Simulation summary

VRh (space group P4/mmm, No. 123), cadmium-for-rhodium substitution (Cd_Rh), 1 out of 16 by PBEsol => density of states within about 0.4 eV of the Fermi energy 1.002 states/eV per atom
Mn (space group P63/mmc, No. 194), substitutional nickel dopant (Ni_Mn) (site 1 of 2), 4.17% Ni doping by HSE06 (remark: doubtful: the average over energy may be far from the value at the Fermi level itself, and can even change the other way) => density of states within about 0.4 eV of the Fermi energy 0.720 states/eV per atom
CuCdGaS3 (space group Cm, No. 8) by r²SCAN => atomic volume 20.7 A^3/atom
(10-10) LaCuIn surface (space group P-62m, No. 189), 19.3-Å-thick slab by PBEsol => WF 2.87 eV
(010) V3W2Mo3 surface (space group Immm, No. 71), 4.4-Å-thick slab by PBEsol => density of states within about 0.2 eV of the Fermi energy 1.215 states/eV per atom
Cd5ZnS2Se4 (space group Cm, No. 8), neutral vacancy on the sulfur sublattice (V_S) (site 1 of 2), 36-atom supercell, elemental reference states by MACE-MPA-0+D3(BJ) (machine-learned potential) => energy of formation 2.77 eV
CaCuAl (space group I4/mmm, No. 139), neutral vacancy on the calcium sublattice (V_Ca), 30 atoms per supercell by r²SCAN => density of states within about 0.4 eV of the Fermi energy 0.395 states/eV per atom
BaLaZn4 (space group P6/mmm, No. 191), calcium-for-barium substitution (Ca_Ba), 25% Ca doping by vdW-DF3-opt2 => density of states within about 0.4 eV of the Fermi energy 0.756 states/eV per atom
B2 NiAl by LDA => density of states within about 0.4 eV of the Fermi energy 0.418 states/eV per atom
Ag3HfF7 (space group Cm, No. 8) by r²SCAN => ΔH_f -2.50 eV atom⁻¹
ScVCr2O6 (space group R3, No. 146), neutral scandium-on-chromium antisite (Sc_Cr) (site 2 of 2), 40 atoms per supercell by HSE06 => mean radial displacement of the defect's first coordination shell (positive outward) 0.065 Å, displacement d_max of the most displaced host atom 0.098 Å
(110) RuCo2Al3 surface (space group P4/mmm, No. 123), 6.1-Å-thick slab by HSE06 (remark: doubtful: it includes the strain energy of another functional's geometry) => surface energy γ 2.48 J/m2